DFT results

Formula  Case  Theory  Remark  Result
a-InZnO (In:Zn = 1:3)  O atom (bonded to 1 In and 3 Zn; to 1 In and 2 Zn without the defect; 2.77 Å from the defect) at an O vacancy holding one H (charge -1; as H on metal; the missing O was bonded to 1 In and 3 Zn; nearest metals Zn at 1.9 Å, Zn at 2.1 Å, Zn at 2.1 Å, In at 2.2 Å and Zn at 3.1 Å)  LAK on r²SCAN geometries  such values missed their lab check; a learned potential made the glass; it may ionize in a larger cell; metals trap two of the electrons, and in HSE06 such forms are almost never as stable as charge +1  nuclear quadrupole coupling constant C_Q of ¹⁷O 2.41 MHz
a-InGaO (In:Ga = 1:1)  O atom (bonded to 1 In and 2 Ga; 3.70 Å from the defect) at interstitial H (charge +1; as a hydroxyl; nearest metals Ga at 2.5 Å, In at 2.6 Å, In at 2.9 Å, Ga at 3.1 Å and Ga at 3.2 Å)  LAK on r²SCAN geometries  such values missed their lab check; a learned potential made the glass  nuclear quadrupole coupling constant C_Q of ¹⁷O -5.71 MHz
amorphous In-Zn oxide (In:Zn = 1:5)  O atom (bonded to 2 In and 1 Zn; 3.48 Å from the defect) at interstitial H (charge +1; as a hydroxyl; nearest metals Zn at 2.3 Å, Zn at 2.4 Å, In at 2.5 Å, In at 2.7 Å and Zn at 2.9 Å)  HSE06 on r²SCAN geometries  such values missed their lab check; a learned potential made the glass  nuclear quadrupole coupling constant C_Q of ¹⁷O 4.98 MHz
amorphous Ga-Zn oxide (Ga:Zn = 5:1)  O atom (bonded to 2 Ga and 1 Zn at 1.82 to 1.98 Å), defect-free, quenched sample 7  LAK on r²SCAN geometries  such values missed their lab check; a learned potential made the glass  nuclear quadrupole coupling constant C_Q of ¹⁷O 5.16 MHz
a-GaZnO (Ga:Zn = 1:1)  O atom (bonded to 1 Ga and 3 Zn; 3.07 Å from the defect) at interstitial H (charge +1; as a hydroxyl; nearest metals Ga at 2.4 Å, Zn at 2.6 Å, Zn at 2.6 Å, Ga at 2.6 Å and Zn at 2.7 Å)  HSE06 on r²SCAN geometries  such values missed their lab check; a learned potential made the glass  nuclear quadrupole coupling constant C_Q of ¹⁷O 2.18 MHz
amorphous In-Ga-Zn oxide (In:Ga:Zn = 2:1:1)  O atom (bonded to 1 In, 2 Ga and 1 Zn; 3.44 Å from the defect) at an O vacancy with one H 3.1 Å away (charge -1; as H on metal; the missing O was bonded to 1 Ga and 2 Zn; the metals nearest to the vacant site are Zn at 1.6 Å, Ga at 1.6 Å, Zn at 2.2 Å, Zn at 2.6 Å and In at 3.3 Å)  DFT-r2SCAN  such values missed their lab check; a learned potential made the glass; the structure isn't a minimum in HSE06; it may ionize in a larger cell; metals trap two of the electrons, and in HSE06 such forms are almost never as stable as charge +1; the sign means little, as η is near 1  nuclear quadrupole coupling constant C_Q of ¹⁷O 3.73 MHz; asymmetry η_Q of the quadrupole coupling tensor 0.93
non-crystalline InGaZnO4 formed by cooling at 3 kelvin per picosecond  O atom (bonded to 1 In, 1 Ga and 1 Zn; 3.66 Å from the defect) at an O vacancy with one H 2.4 Å away (charge -1; as H on metal; the missing O was bonded to 2 Ga and 1 Zn; the metals nearest to the vacant site are Zn at 1.4 Å, Ga at 1.4 Å, Ga at 2.0 Å, Zn at 3.4 Å and Zn at 3.7 Å)  HSE06 on r²SCAN geometries  such values missed their lab check; a learned potential made the glass; it may ionize in a larger cell; metals trap two of the electrons, and in HSE06 such forms are almost never as stable as charge +1  nuclear quadrupole coupling constant C_Q of ¹⁷O 4.75 MHz
a-InGaO (In:Ga = 1:2)  O atom (bonded to 1 In and 2 Ga; 3.50 Å from the defect) at interstitial H (charge +1; as a hydroxyl; nearest metals Ga at 2.3 Å, Ga at 2.4 Å, In at 2.5 Å, Ga at 3.0 Å and In at 3.0 Å)  DFT-r2SCAN  such values missed their lab check; a learned potential made the glass  nuclear quadrupole coupling constant C_Q of ¹⁷O 5.31 MHz; asymmetry η_Q of the quadrupole coupling tensor 0.12